Computed values

Ir5CuAl4 (P4/mmm) was studied in PBEsol, where its bulk modulus B equals 250 GPa. Within TM, a Zn_{Sr}^× center (7-fold site) in Sr3Zn3Al (P-1) (28 atoms per supercell, pure elements as reference) (remark: doubtful: it includes the strain energy of another functional's geometry) is found to have a formation energy of 1.20 eV. Within r2SCAN, a La_{Y} center in Y2Rh2In (C2/m) (1 of 12 replaced) is found to have a substitutional energy of 0.31 eV. Within optPBE-vdW, a Fe_{Co} center in LaRh2CoB (P2/m) (1 of 6 replaced) is found to have a mean density of states in a window of roughly ±0.4 eV centred on EF of 0.624 states/eV per atom, a spin polarization around the Fermi energy of -48.20 %, a total spin moment ms of the cell of 5.459 μB and a highest spin magnetic moment among all atomic sites of 1.846 μB. Cd2Zn3Te2Se3 (Cm) was studied in PBEsol, where its atomic volume equals 26.9 Å³ per atom. A (010) slab of CaAuZn2 (Cmcm) (9.9 Å thick) was studied in r²SCAN+SOC (remark: doubtful), where its mean density of states in a window of roughly ±0.2 eV centred on EF equals 0.521 states/eV per atom. Within LDA, a (001) slab of NbIr2 (I4_1/amd) (18.0 Å thick) is found to have a mean density of states in a window of roughly ±0.2 eV centred on EF of 0.642 states/eV per atom. Within PBEsol, a Ga_{Co}^× center in Mg2Co3Ga (R-3m) (24-atom supercell) is found to have a mean density of states in a window of roughly ±0.4 eV centred on EF of 0.855 states/eV per atom, a spin polarization around the Fermi energy of -50.69 %, a total spin moment ms of the cell of 11.69 μB and a highest spin magnetic moment among all atomic sites of 1.244 μB. Within HSE06, the (11-20) surface of MgPb2SSe2 (P3m1) (10.2 Å film) is found to have a valence band maximum below the vacuum level of 5.18 eV. Ba2AgO6I (R-3) was studied in DSH, where its calculated largest Eg near the Fermi energy equals 3.169 eV and its calculated E_gap (HOMO-LUMO) equals 3.169 eV. Within PBEsol, a (001) slab of Pt4Cu5Al (P-1) (11.5 Å thick) is found to have a calculated Eg of 0.00 eV. NiGaSi2O6 (R3) was studied in LDA (remark: doubtful: it includes the strain energy of another functional's geometry), where its formation enthalpy equals -2.19 eV per atom. orthorhombic perovskite KNbO3 was studied in r2SCAN, where its calculated largest Eg near the Fermi energy equals 2.496 eV and its calculated E_gap (HOMO-LUMO) equals 2.496 eV. Within PBEsol, Lu substituting for Sc in CaScB4 (P6/mmm) (1 in 4) is found to have a mean density of states in a window of roughly ±0.4 eV centred on EF of 0.253 states/eV per atom. A (100) film of TiSiSb (ca. 9 Å thick, in the ordered crystal's own setting) was studied in PBEsol, where its mean density of states in a window of roughly ±0.2 eV centred on EF equals 0.730 states/eV per atom. Within MACE-MPA-0 (machine-learned potential), FePtCu (Imm2) is found to have a bulk modulus B of 183 GPa. A Se_{Cl} center (site 2 of 3) in YBiCl6 (C2) (1 of 24 replaced) was studied in r²SCAN+D3(BJ), where its total spin moment ms of the cell equals 1 μB. CsAu2As (Cmcm) was studied in N12, where its formation enthalpy equals -0.28 eV per atom. A V_{Co}^× center in TaCo2Al5 (I4/mmm) (40 atoms per supercell, pure elements as reference) was studied in MS-B86bl (remark: doubtful: it includes the strain energy of another functional's geometry), where its formation energy equals 1.56 eV. Within r²SCAN+SOC, NbW8 (I4/mmm) is found to have a mean density of states in a window of roughly ±0.2 eV centred on EF of 0.364 states/eV per atom. A (10-10) film of RuCoCu (t ≈ 9 Å, outermost Cu atoms replaced with Pt) was studied in HISS, where its calculated Eg equals 0.00 eV. The (101) surface of Cr2CoB2 (P4/mbm) (6.5 Å film) was studied in PBEsol+DMFT, where its maximum dynamically screened moment of a d shell in the paramagnetic state equals 3.948 μB and its largest instantaneous d-electron local moment equals 4.105 μB. Within MS-PBEl, a (010) slab of Fe2Pt3 (Fdd2) (9.7 Å thick) (remark: doubtful: the cells may differ in a second way, such as a distortion that only some of them made, so their differences needn't come from the stated change) is found to have a WF of 4.51 eV. The (110) surface of CuAu5Sn4 (I4) (17.8 Å film) was studied in r2SCAN, where its surface energy equals 0.53 J/m². Within PBEsol, a (100) slab of HfRhPtIn (I-4m2) (8.4 Å thick) is found to have a mean density of states in a window of roughly ±0.2 eV centred on EF of 0.618 states/eV per atom. Ta2NiRh3 (C2) was studied in optPBE-vdW, where its calculated Eg equals 0.00 eV. NaCd4P3 (R-3m) was studied in PBEsol+D3(BJ) (remark: doubtful: it includes the strain energy of another functional's geometry), where its formation enthalpy equals -0.08 eV per atom. A Sc_{Ti} center in Hf4TiC5 (I4/m) (1 of 4 replaced) was studied in r²SCAN+SOC, where its mean density of states in a window of roughly ±0.4 eV centred on EF equals 0.144 states/eV per atom. A (11-20) slab of LaPdAuIn (R3m) (9.4 Å thick) was studied in r²SCAN+SOC, where its WF equals 3.70 eV. Within PBEsol, the (100) surface of KAuBr3 (C2/m) (16.2 Å film) is found to have a conduction band minimum below the vacuum level of 4.95 eV. A Hf_{La} center in LaPd4Al (Cmmm) (1 of 6 replaced) was studied in r2SCAN, where its a equals 5.580 angstrom, its b-axis length equals 8.655 angstrom, its c lattice constant equals 4.440 angstrom, its average bond length at the dopant site (18 nearest neighbors) equals 3.262 angstrom and its volume change per atom equals -1.639 %. Within OFR2, a neutral Cr-on-Nb antisite in CrNbCN (R3m) (28-atom cell) is found to have a mean density of states in a window of roughly ±0.4 eV centred on EF of 0.370 states/eV per atom, a spin polarization around the Fermi energy of 9.67 %, a total spin moment ms of the cell of 18.71 μB and a highest spin magnetic moment among all atomic sites of 2.579 μB.